{"formula": "an O vacancy with 2 N in place of 2 O beside it near the interface of amorphous Al2O3 on amorphous InGaZnO4", "case": "0.2 Å into the amorphous InGaZnO4 from interface 1", "xc": "r²SCAN", "remark": "one site in one model; a lower structure may be missing; includes a wider rearrangement of the stack; an unsure charge correction; not checked against measurements", "passivation reaction energy (negative if exothermic) exchanging atoms with N2 molecules and O2 molecules (Fermi level at mid-gap of amorphous InGaZnO4) [eV]": 6.12}
{"formula": "near-interface O vacancy with 2 N substituted for 2 O beside it, for amorphous HfO₂ on amorphous In₂O₃", "case": "2.0 Å into the a-HfO₂ from interface 1", "xc": "r²SCAN", "remark": "one site in one model; a lower structure may be missing; includes a wider rearrangement of the stack; not checked against measurements", "passivation reaction energy (negative if exothermic) exchanging atoms with N2 molecules and O2 molecules (Fermi level at mid-gap of amorphous In2O3) [eV]": 8.08}
{"formula": "O vacancy next to 2 N incorporated in place of 2 O near the interface of an amorphous SiO₂ film on amorphous InGaZnO₄ in model 2", "case": "1.3 Å into the a-InGaZnO₄ from interface 2", "xc": "HISS", "remark": "one site in one model; a lower structure may be missing; a nearby site is lower; a lower state of another sort isn't counted; the defect moves or rebonds away from this site; includes a wider rearrangement of the stack; an unsure charge correction; not checked against measurements", "passivation reaction energy (negative if exothermic) exchanging atoms with N2 molecules and O2 molecules (Fermi level at mid-gap of amorphous InGaZnO4) [eV]": 8.58}